Relaxed structures from a DFT study of S on O's site near the interface of amorphous HfO2 on monolayer MoS2

They can include metastable forms and reference structures, such as a clean host or a free molecule. Learned potentials proposed many of the starting structures, and made any amorphous part.

A periodic cell (H8Hf46Mo16O95S33, charge +1, net moment 1 μB), relaxed in r2SCAN+rVV10:
198
Lattice="12.6898 0 0 0 10.9897 0 0 0 19.6023" pbc="T T T"
S 1.514 1.321 1.525
S 4.653 1.33 1.536
S 7.821 1.322 1.467
S 11.043 1.328 1.496
S 6.23 4.071 1.511
S 9.444 4.053 1.482
S 12.634 4.059 1.506
S 1.522 6.81 1.522
S 7.821 6.811 1.482
S 11.035 6.798 1.461
S 3.102 9.573 1.527
S 6.244 9.569 1.527
S 9.447 9.578 1.479
S 12.642 9.565 1.477
S 3.088 4.07 1.569
S 4.64 6.833 1.57
Mo 9.429 0.415 3.017
Mo 7.845 3.155 3.03
Mo 9.429 5.899 3.017
Mo 7.848 8.644 3.037
Mo 11.041 8.638 3.01
Mo 3.078 0.402 3.098
Mo 6.262 0.409 3.071
Mo 12.607 0.391 3.061
Mo 1.5 3.145 3.103
Mo 4.678 3.157 3.106
Mo 11.028 3.158 3.056
Mo 3.082 5.9 3.118
Mo 6.259 5.904 3.072
Mo 12.611 5.896 3.054
Mo 1.51 8.642 3.068
Mo 4.676 8.657 3.102
S 1.467 1.298 4.636
S 4.681 1.313 4.636
S 7.87 1.331 4.583
S 10.986 1.314 4.604
S 6.291 4.075 4.629
S 9.428 4.079 4.593
S 12.591 4.082 4.627
S 1.482 6.819 4.646
S 7.867 6.823 4.596
S 10.998 6.814 4.566
S 9.452 9.55 4.551
S 12.601 9.537 4.592
S 6.292 9.562 4.632
S 3.09 4.066 4.679
S 4.693 6.818 4.656
S 3.077 9.554 4.653
H 8.795 10.19 6.687
H 11.152 7.294 7.043
S 5.889 0.985 7.116
H 9.091 3.473 7.182
O 2.459 1.945 7.3
H 6.26 5.495 7.331
O 11.879 10.615 7.288
O 12.053 2.551 7.352
O 12.034 7.428 7.414
O 9.126 10.781 7.37
Hf 10.726 1.155 7.526
O 6.748 6.318 7.498
O 1.569 4.725 7.63
O 3.627 6.577 7.596
O 5.366 3.919 7.887
O 1.75 9.605 7.869
O 8.962 2.905 7.963
O 4.16 9.825 8.002
Hf 2.714 0.309 8.336
Hf 3.59 4.701 8.297
Hf 1.016 2.854 8.372
O 11.003 4.941 8.352
Hf 12.502 9.19 8.441
O 7.569 8.893 8.48
Hf 0.077 5.775 8.599
Hf 6.8 2.789 8.684
Hf 3.183 8.119 8.653
Hf 5.963 10.026 8.818
O 1.259 7.439 9.092
O 7.366 0.65 9.229
O 0.911 1.045 9.278
Hf 7.2 6.922 9.28
O 10.407 0.716 9.428
O 9.158 6.473 9.419
O 10.647 8.862 9.449
Hf 9.041 10.059 9.409
O 5.286 8.005 9.539
O 2.923 3.212 9.601
O 7.47 4.585 9.579
Hf 9.617 4.437 9.65
O 0.552 4.228 9.955
O 3.642 5.584 10.15
O 3.059 0.196 10.307
O 5.9 2.587 10.438
O 0.423 9.661 10.351
O 12.125 6.543 10.454
O 11.066 3.205 10.631
O 5.667 10.567 10.7
O 3.029 8.291 10.767
O 8.455 2.662 10.863
O 8.391 8.546 10.873
Hf 10.167 7.369 10.996
Hf 1.063 0.517 11.223
O 6.463 6.234 11.16
Hf 0.836 7.898 11.208
Hf 10.212 1.574 11.303
Hf 4.581 6.963 11.335
O 8.761 10.963 11.289
Hf 6.956 1.056 11.386
Hf 2.852 4.017 11.449
O 10.21 5.356 11.438
Hf 6.773 4.173 11.594
Hf 12.149 4.688 11.69
Hf 3.955 10.198 11.841
O 1.454 5.492 11.969
O 1.708 2.31 12.093
O 11.949 0.751 12.176
O 11.614 8.274 12.152
O 4.812 4.278 12.272
O 5.176 8.63 12.479
O 2.006 10.275 12.502
Hf 8.199 9.319 12.775
O 4.532 0.677 12.957
O 6.817 2.455 12.994
O 8.147 4.687 13.031
O 9.242 7.417 13.014
O 1.48 7.914 13.059
O 3.714 6.569 13.166
O 7.056 10.893 13.157
O 9.735 1.728 13.272
O 12.261 3.589 13.398
O 9.903 9.862 13.508
O 2.718 4.052 13.679
O 12.151 6.165 13.662
Hf 1.736 6.1 14.019
Hf 11.114 0.39 14.144
Hf 11.016 7.966 14.091
Hf 1.281 2.612 14.166
O 5.971 5.983 14.198
Hf 8.484 3.036 14.294
Hf 4.99 7.795 14.347
Hf 5.837 0.906 14.44
Hf 8.008 6.308 14.4
O 7.141 8.341 14.398
Hf 1.549 9.48 14.409
Hf 4.58 4.506 14.458
O 12.199 9.631 14.558
O 1.677 0.565 14.681
O 3.504 9.124 14.843
O 4.721 2.521 15.114
O 9.949 6.182 15.143
Hf 11.517 4.798 15.194
O 0.888 4.586 15.346
O 12.398 1.772 15.357
O 1.301 7.562 15.398
O 7.455 1.802 15.518
O 10.136 3.282 15.464
O 7.755 4.547 15.505
O 3.372 5.845 15.494
O 5.651 10.317 15.645
O 10.121 0.563 15.812
O 9.88 8.731 15.871
O 2.211 2.619 16.125
O 11.933 6.582 16.417
O 5.196 7.825 16.373
O 7.802 6.946 16.467
O 5.234 4.517 16.591
Hf 7.034 8.912 16.604
Hf 1.228 0.741 16.734
O 1.586 9.697 16.659
Hf 3.844 9.537 16.859
Hf 11.172 2.106 17.051
Hf 4.183 2.487 17.092
Hf 10.111 7.133 17.115
O 8.027 10.556 17.138
O 11.776 4.108 17.173
O 3.293 0.553 17.302
Hf 1.171 4.008 17.316
Hf 7.155 5.085 17.328
Hf 0.763 7.756 17.268
O 12.016 0.139 17.41
Hf 10.202 10.207 17.361
Hf 7.696 1.571 17.497
Hf 3.749 6.013 17.46
O 3.014 7.937 17.811
O 5.753 1.592 17.906
O 1.566 5.952 17.862
O 11.531 8.488 17.948
O 0.488 2.23 18.025
O 7.794 3.451 18.13
O 3.199 4.026 18.056
O 5.599 9.486 18.139
O 9.695 1.282 18.199
O 9.117 5.675 18.225
O 8.853 8.53 18.228
O 5.633 6.104 18.5
H 5.784 10.359 18.518
H 9.497 4.895 18.647
H 5.797 6.885 19.042
H 8.722 8.369 19.169

A periodic cell (H8Hf46Mo16O95S33, charge +2), relaxed in r2SCAN+rVV10:
198
Lattice="12.6898 0 0 0 10.9897 0 0 0 19.6023" pbc="T T T"
S 8.361 1.148 1.516
S 11.594 1.131 1.469
S 0.524 3.873 1.496
S 9.97 3.884 1.479
S 11.587 6.617 1.464
S 0.519 9.368 1.492
S 9.985 9.376 1.494
S 2.11 1.125 1.56
S 3.685 3.89 1.629
S 6.766 3.915 1.602
S 2.112 6.629 1.552
S 8.352 6.636 1.555
S 3.678 9.396 1.609
S 6.793 9.379 1.594
S 5.225 1.158 1.673
S 5.22 6.665 1.683
Mo 9.998 0.229 3.025
Mo 11.582 2.973 3.022
Mo 0.481 5.708 3.048
Mo 9.991 5.718 3.039
Mo 11.592 8.455 3.022
Mo 0.472 0.211 3.058
Mo 6.859 0.214 3.144
Mo 2.064 2.958 3.123
Mo 8.404 2.986 3.075
Mo 2.064 8.457 3.111
Mo 8.417 8.464 3.102
Mo 3.631 0.205 3.197
Mo 5.246 3.005 3.223
Mo 3.634 5.72 3.183
Mo 6.824 5.733 3.178
Mo 5.234 8.482 3.202
S 8.481 1.165 4.621
S 11.554 1.155 4.577
S 0.439 3.886 4.614
S 10.018 3.894 4.601
S 11.576 6.623 4.569
S 0.443 9.369 4.616
S 10.04 9.383 4.596
S 1.992 1.117 4.661
S 5.304 1.125 4.736
S 3.6 3.892 4.747
S 6.88 3.905 4.726
S 1.999 6.631 4.675
S 5.226 6.638 4.749
S 8.465 6.642 4.669
S 3.603 9.353 4.735
S 6.88 9.375 4.709
S 5.935 0.999 6.71
H 8.315 10.39 6.747
H 8.946 3.527 7.17
H 10.88 7.354 7.161
O 2.271 2.021 7.34
H 6.095 5.559 7.288
O 8.986 10.734 7.343
O 11.729 10.653 7.282
O 11.838 2.595 7.367
O 11.794 7.485 7.444
Hf 10.54 1.171 7.491
O 6.62 6.351 7.476
O 1.389 4.788 7.632
O 3.474 6.633 7.597
O 5.157 3.917 7.848
O 1.573 9.634 7.827
O 8.786 2.956 7.941
O 3.983 9.978 8.004
Hf 3.398 4.747 8.3
O 10.816 4.99 8.329
Hf 2.451 0.368 8.351
Hf 0.8 2.925 8.386
Hf 12.331 9.232 8.444
O 7.395 8.932 8.453
Hf 12.574 5.835 8.595
Hf 3.005 8.192 8.62
Hf 6.627 2.877 8.656
Hf 5.779 10.041 8.803
O 6.994 0.764 9.047
O 1.092 7.489 9.069
O 0.693 1.107 9.29
Hf 7.036 6.963 9.266
O 10.213 0.743 9.386
O 8.986 6.518 9.414
Hf 8.882 10.06 9.38
O 5.113 8.074 9.493
O 10.476 8.904 9.46
O 2.713 3.284 9.614
Hf 9.445 4.478 9.632
O 7.289 4.631 9.552
O 0.329 4.281 9.939
O 3.482 5.632 10.151
O 2.876 0.269 10.301
O 0.267 9.711 10.344
O 5.693 2.672 10.408
O 11.946 6.596 10.444
O 10.862 3.239 10.627
O 2.86 8.36 10.728
O 5.511 10.569 10.68
O 8.241 2.691 10.809
O 8.212 8.579 10.854
Hf 9.989 7.407 11.009
O 6.275 6.29 11.131
O 8.499 0.035 11.194
Hf 0.875 0.583 11.241
Hf 0.661 7.941 11.202
Hf 9.997 1.605 11.27
Hf 4.399 7.038 11.318
Hf 6.709 1.126 11.373
O 10.034 5.397 11.429
Hf 2.694 4.078 11.466
Hf 6.587 4.232 11.584
Hf 11.967 4.73 11.689
Hf 3.779 10.271 11.829
O 1.274 5.544 11.955
O 11.748 0.799 12.147
O 1.528 2.371 12.098
O 11.443 8.325 12.14
O 4.643 4.32 12.284
O 4.99 8.694 12.474
O 1.847 10.351 12.506
O 4.451 0.785 12.847
Hf 8.002 9.376 12.752
O 6.647 2.526 12.97
O 7.97 4.756 13.011
O 9.066 7.476 13.004
O 1.317 7.981 13.044
O 3.535 6.621 13.133
O 9.541 1.783 13.236
O 6.905 10.97 13.154
O 12.087 3.647 13.398
O 9.714 9.93 13.462
O 2.542 4.119 13.684
O 11.978 6.226 13.653
Hf 1.557 6.161 14.011
Hf 10.922 0.454 14.127
Hf 10.839 8.03 14.082
Hf 1.107 2.675 14.175
O 5.794 6.04 14.189
Hf 8.316 3.107 14.268
Hf 4.801 7.842 14.339
Hf 5.672 0.973 14.433
Hf 7.831 6.374 14.392
O 6.957 8.401 14.38
Hf 1.375 9.544 14.408
Hf 4.408 4.559 14.458
O 12.02 9.702 14.531
O 1.519 0.631 14.681
O 3.336 9.198 14.832
O 4.532 2.564 15.102
O 9.771 6.246 15.132
Hf 11.343 4.863 15.191
O 12.223 1.825 15.344
O 0.715 4.652 15.35
O 9.963 3.341 15.441
O 1.121 7.627 15.385
O 7.281 1.866 15.486
O 7.576 4.61 15.487
O 3.212 5.933 15.475
O 5.477 10.397 15.647
O 9.937 0.627 15.798
O 9.708 8.798 15.858
O 2.034 2.685 16.132
O 11.755 6.646 16.406
O 5.024 7.902 16.361
O 7.628 7.013 16.466
O 5.052 4.559 16.579
Hf 6.856 8.978 16.596
O 1.418 9.758 16.648
Hf 1.059 0.801 16.732
Hf 3.675 9.602 16.857
Hf 11.001 2.163 17.038
Hf 4.01 2.55 17.092
Hf 9.937 7.2 17.106
O 7.857 10.613 17.131
O 11.595 4.166 17.169
O 3.123 0.615 17.306
Hf 0.989 4.068 17.326
Hf 6.985 5.139 17.311
Hf 0.585 7.821 17.262
O 11.846 0.194 17.388
Hf 10.035 10.268 17.356
Hf 7.533 1.63 17.462
Hf 3.561 6.073 17.451
O 2.844 8 17.807
O 5.595 1.667 17.894
O 1.381 6.019 17.858
O 11.365 8.549 17.94
O 0.308 2.283 18.023
O 7.643 3.506 18.101
O 3.017 4.092 18.064
O 9.533 1.335 18.19
O 8.959 5.719 18.197
O 5.435 9.535 18.154
O 8.702 8.602 18.251
O 5.447 6.161 18.469
H 5.627 10.401 18.546
H 9.35 4.927 18.585
H 5.61 6.954 18.995
H 8.594 8.433 19.193

A periodic cell (H8Hf46Mo16O95S33, charge +3, net moment 1 μB), relaxed in r2SCAN+rVV10:
198
Lattice="12.6898 0 0 0 10.9897 0 0 0 19.6023" pbc="T T T"
S 11.285 1.311 1.45
S 11.277 6.785 1.436
S 9.682 9.556 1.446
S 1.78 1.311 1.525
S 8.041 1.32 1.471
S 0.201 4.05 1.48
S 9.667 4.049 1.459
S 6.462 4.076 1.538
S 1.782 6.805 1.523
S 8.046 6.803 1.496
S 0.209 9.552 1.457
S 6.482 9.566 1.547
S 4.902 1.325 1.575
S 3.351 4.067 1.582
S 4.894 6.834 1.611
S 3.359 9.567 1.552
Mo 0.162 0.384 3.032
Mo 9.671 0.399 2.976
Mo 11.267 3.146 3.007
Mo 8.086 3.154 3.03
Mo 0.164 5.887 3.029
Mo 9.673 5.892 3
Mo 8.1 8.64 3.039
Mo 11.284 8.631 2.976
Mo 3.326 0.393 3.121
Mo 6.509 0.404 3.094
Mo 1.748 3.137 3.091
Mo 4.921 3.152 3.135
Mo 3.324 5.896 3.132
Mo 6.502 5.9 3.104
Mo 1.754 8.636 3.071
Mo 4.921 8.653 3.133
S 11.224 1.305 4.535
S 11.249 6.809 4.533
S 9.721 9.551 4.526
S 1.702 1.296 4.635
S 8.14 1.327 4.578
S 0.131 4.064 4.588
S 9.69 4.069 4.566
S 1.705 6.812 4.638
S 8.131 6.818 4.602
S 0.14 9.538 4.566
S 6.554 9.557 4.646
S 4.929 1.304 4.676
S 3.316 4.061 4.681
S 6.546 4.062 4.65
S 4.927 6.81 4.683
S 3.312 9.546 4.667
H 8.345 10.19 6.758
O 11.756 2.552 7.17
H 9.029 3.579 7.161
H 10.955 7.324 7.234
O 11.766 10.706 7.165
S 6.214 0.929 7.344
H 6.072 5.688 7.298
O 9.028 10.611 7.288
Hf 10.479 1.115 7.399
O 2.458 2.641 7.426
O 11.892 7.451 7.428
O 1.628 9.31 7.414
O 6.739 6.358 7.506
O 1.336 4.917 7.636
O 3.494 6.598 7.706
O 8.833 3.01 7.926
O 5.217 4.015 7.87
Hf 0.6 3.06 8.227
Hf 12.546 9.292 8.235
Hf 3.369 4.68 8.293
O 3.879 10.254 8.332
O 11.059 4.868 8.44
Hf 2.954 8.306 8.516
O 7.461 8.922 8.495
Hf 6.715 3.049 8.677
Hf 12.682 5.95 8.709
Hf 3.05 1.243 8.763
O 7.139 0.77 8.857
Hf 5.752 9.945 8.941
O 1.044 1.316 9.189
O 1.142 7.591 9.198
O 10.283 0.703 9.321
Hf 7.168 6.943 9.307
Hf 9.037 9.934 9.346
O 9.144 6.464 9.398
O 10.621 8.806 9.439
O 5.186 8.058 9.456
O 7.418 4.689 9.64
Hf 9.585 4.42 9.687
O 3.257 3.01 9.777
O 0.582 4.221 9.947
O 0.339 9.901 10.138
O 3.456 5.505 10.211
O 5.881 2.654 10.423
O 2.965 0.452 10.592
O 11.055 3.151 10.603
O 12.139 6.572 10.623
O 2.943 8.454 10.681
O 5.567 10.703 10.739
O 8.406 2.676 10.795
O 8.331 8.495 10.853
Hf 10.135 7.343 11.021
O 6.274 6.28 11.128
O 8.575 10.974 11.112
Hf 0.949 0.617 11.175
Hf 10.131 1.538 11.238
Hf 4.374 7.039 11.225
Hf 0.702 8.2 11.213
Hf 6.906 1.155 11.436
O 10.176 5.324 11.43
Hf 2.858 3.957 11.571
Hf 6.676 4.259 11.645
Hf 12.141 4.651 11.724
Hf 3.813 10.245 11.956
O 11.83 0.752 12.147
O 1.56 2.359 12.128
O 1.385 5.311 12.091
O 11.511 8.422 12.139
O 4.78 4.201 12.363
O 5.074 8.647 12.434
O 1.739 10.203 12.415
Hf 8.074 9.306 12.748
O 6.751 2.479 13.001
O 8.093 4.708 13.027
O 9.179 7.418 13.005
O 1.404 7.877 13.017
O 4.378 0.679 13.102
O 3.626 6.558 13.068
O 6.971 10.921 13.136
O 9.6 1.718 13.198
O 12.139 3.58 13.447
O 9.752 9.901 13.481
O 12.044 6.189 13.655
O 2.715 3.981 13.755
Hf 1.68 6.087 14.009
Hf 10.991 0.409 14.124
Hf 10.925 7.982 14.094
Hf 1.193 2.608 14.2
O 5.904 5.966 14.174
Hf 8.429 3.048 14.307
Hf 4.887 7.752 14.285
Hf 7.932 6.322 14.411
O 7.048 8.341 14.36
Hf 1.433 9.463 14.399
Hf 5.782 0.899 14.49
Hf 4.551 4.466 14.522
O 12.087 9.658 14.537
O 1.601 0.55 14.662
O 3.424 9.143 14.752
O 4.689 2.498 15.195
Hf 11.445 4.805 15.189
O 9.863 6.178 15.155
O 0.825 4.586 15.344
O 12.319 1.748 15.368
O 1.196 7.565 15.372
O 7.407 1.808 15.527
O 10.068 3.271 15.455
O 7.657 4.551 15.504
O 3.34 5.896 15.452
O 5.57 10.333 15.684
O 10.036 0.569 15.812
O 9.818 8.726 15.856
O 2.128 2.597 16.148
O 5.103 7.84 16.313
O 11.858 6.569 16.428
O 7.712 6.954 16.464
O 5.153 4.53 16.623
Hf 6.941 8.911 16.601
O 1.512 9.684 16.625
Hf 1.144 0.724 16.729
Hf 3.762 9.525 16.814
Hf 11.102 2.096 17.059
Hf 4.098 2.448 17.142
Hf 10.039 7.131 17.115
O 7.946 10.549 17.128
O 11.7 4.097 17.171
O 3.215 0.529 17.316
Hf 1.09 3.996 17.327
Hf 7.077 5.092 17.336
Hf 0.683 7.749 17.258
O 11.938 0.124 17.411
Hf 3.669 6.013 17.444
Hf 10.124 10.203 17.36
Hf 7.631 1.567 17.51
O 1.493 5.949 17.848
O 2.94 7.936 17.789
O 5.691 1.586 17.947
O 11.458 8.484 17.948
O 0.406 2.213 18.036
O 7.73 3.454 18.128
O 3.116 4.023 18.066
O 5.511 9.426 18.149
O 9.624 1.264 18.214
O 9.042 5.681 18.229
O 8.781 8.533 18.23
O 5.552 6.16 18.485
H 9.427 4.882 18.612
H 5.701 10.289 18.551
H 5.702 7.009 18.921
H 8.652 8.338 19.165

A periodic cell (H8Hf46Mo16O95S33, charge +3, net moment 1 μB), relaxed in r2SCAN+rVV10:
198
Lattice="12.6898 0 0 0 10.9897 0 0 0 19.6023" pbc="T T T"
S 8.402 1.129 1.509
S 11.626 1.113 1.466
S 0.555 3.856 1.496
S 10.003 3.868 1.479
S 11.618 6.601 1.472
S 0.547 9.348 1.495
S 10.02 9.356 1.497
S 2.14 1.107 1.551
S 3.716 3.875 1.62
S 6.802 3.901 1.594
S 2.143 6.611 1.553
S 8.389 6.619 1.557
S 3.707 9.373 1.603
S 6.83 9.356 1.584
S 5.258 1.139 1.66
S 5.255 6.641 1.674
Mo 10.032 0.209 3.022
Mo 11.615 2.953 3.017
Mo 0.512 5.69 3.048
Mo 10.021 5.7 3.04
Mo 11.622 8.438 3.026
Mo 0.504 0.194 3.052
Mo 6.891 0.194 3.125
Mo 2.098 2.938 3.113
Mo 8.433 2.968 3.064
Mo 2.094 8.438 3.109
Mo 8.45 8.449 3.101
Mo 3.663 0.186 3.181
Mo 5.279 2.986 3.206
Mo 3.672 5.703 3.177
Mo 6.854 5.716 3.173
Mo 5.267 8.462 3.19
S 2.033 1.101 4.647
S 8.505 1.145 4.603
S 11.591 1.135 4.57
S 0.475 3.861 4.604
S 10.047 3.871 4.592
S 11.608 6.605 4.566
S 0.476 9.355 4.61
S 10.067 9.371 4.597
S 5.339 1.106 4.718
S 3.639 3.868 4.731
S 6.908 3.883 4.713
S 2.038 6.611 4.667
S 5.261 6.623 4.739
S 8.492 6.626 4.666
S 3.641 9.339 4.721
S 6.908 9.362 4.695
S 5.956 0.986 6.699
H 8.138 10.786 6.87
H 8.968 3.52 7.195
H 10.835 7.337 7.219
O 2.264 2 7.32
O 11.848 2.606 7.34
H 6.098 5.547 7.305
O 11.707 10.634 7.273
O 8.989 10.774 7.324
O 11.767 7.471 7.438
Hf 10.56 1.175 7.547
O 6.617 6.349 7.469
O 1.389 4.789 7.623
O 3.468 6.637 7.577
O 5.153 3.911 7.84
O 1.56 9.625 7.813
O 8.793 2.939 7.956
O 3.972 9.978 7.995
Hf 3.398 4.755 8.299
O 10.802 4.984 8.328
Hf 2.432 0.355 8.351
Hf 0.806 2.926 8.377
Hf 12.319 9.216 8.444
O 7.386 8.935 8.452
Hf 12.563 5.826 8.595
Hf 2.993 8.187 8.616
Hf 6.621 2.88 8.67
Hf 5.76 10.025 8.815
O 6.971 0.762 9.01
O 1.079 7.485 9.058
O 0.675 1.108 9.283
Hf 7.033 6.966 9.267
O 10.244 0.717 9.427
O 8.979 6.517 9.416
O 10.461 8.896 9.449
Hf 8.874 10.057 9.377
O 5.101 8.071 9.489
O 2.705 3.283 9.599
Hf 9.436 4.479 9.641
O 7.281 4.633 9.554
O 0.317 4.274 9.932
O 3.471 5.635 10.143
O 2.862 0.266 10.298
O 0.258 9.707 10.338
O 5.679 2.674 10.412
O 11.936 6.593 10.441
O 10.847 3.235 10.634
O 2.849 8.357 10.725
O 5.505 10.571 10.683
O 8.221 2.687 10.812
O 8.206 8.58 10.851
Hf 9.98 7.406 11.012
O 6.266 6.295 11.129
O 8.472 0.038 11.184
Hf 0.855 0.583 11.239
Hf 0.652 7.937 11.202
Hf 9.98 1.605 11.289
Hf 4.386 7.037 11.322
Hf 6.686 1.131 11.394
O 10.025 5.397 11.434
Hf 2.681 4.074 11.461
Hf 6.575 4.24 11.59
Hf 11.958 4.727 11.691
Hf 3.767 10.276 11.831
O 1.266 5.545 11.948
O 1.516 2.374 12.092
O 11.434 8.326 12.14
O 11.738 0.803 12.162
O 4.629 4.333 12.279
O 4.977 8.697 12.471
O 1.837 10.361 12.507
O 4.464 0.796 12.831
Hf 7.993 9.381 12.751
O 6.632 2.538 12.98
O 7.959 4.762 13.015
O 9.055 7.481 13.006
O 1.306 7.985 13.043
O 3.523 6.626 13.139
O 9.525 1.783 13.249
O 6.907 10.979 13.17
O 12.075 3.648 13.401
O 9.706 9.933 13.462
O 11.969 6.228 13.648
O 2.531 4.12 13.68
Hf 1.547 6.164 14.009
Hf 10.912 0.454 14.138
Hf 10.832 8.032 14.082
Hf 1.097 2.677 14.176
O 5.783 6.043 14.194
Hf 8.305 3.115 14.276
Hf 4.791 7.848 14.338
Hf 5.662 0.983 14.439
Hf 7.82 6.381 14.394
O 6.946 8.409 14.379
Hf 1.367 9.548 14.407
Hf 4.395 4.562 14.458
O 12.01 9.702 14.541
O 1.51 0.636 14.685
O 3.331 9.212 14.83
O 4.52 2.571 15.109
O 9.759 6.252 15.134
Hf 11.333 4.869 15.188
O 0.704 4.656 15.349
O 12.214 1.829 15.353
O 9.953 3.347 15.448
O 1.126 7.631 15.384
O 7.268 1.876 15.494
O 7.567 4.618 15.498
O 3.198 5.927 15.479
O 5.471 10.412 15.66
O 9.925 0.634 15.81
O 9.69 8.809 15.868
O 2.025 2.691 16.137
O 11.745 6.666 16.389
O 5.016 7.912 16.359
O 7.617 7.024 16.471
O 5.04 4.565 16.595
Hf 6.851 8.992 16.587
O 1.41 9.763 16.65
Hf 1.049 0.807 16.736
Hf 3.666 9.608 16.858
Hf 10.992 2.173 17.043
Hf 3.999 2.555 17.1
Hf 9.926 7.205 17.104
O 11.585 4.18 17.172
O 7.845 10.624 17.158
O 3.113 0.62 17.317
Hf 0.978 4.075 17.325
Hf 6.967 5.153 17.313
Hf 0.577 7.828 17.256
O 11.835 0.201 17.402
Hf 10.024 10.275 17.362
Hf 7.522 1.643 17.467
Hf 3.548 6.075 17.452
O 2.838 8.005 17.813
O 5.584 1.674 17.91
O 1.367 6.026 17.865
O 11.359 8.55 17.949
O 0.298 2.294 18.032
O 7.618 3.522 18.121
O 3.005 4.097 18.078
O 9.522 1.354 18.203
O 8.949 5.729 18.206
O 5.432 9.528 18.163
O 8.701 8.606 18.262
O 5.434 6.208 18.478
H 5.63 10.399 18.543
H 9.341 4.918 18.554
H 5.594 7.08 18.863
H 8.585 8.414 19.198
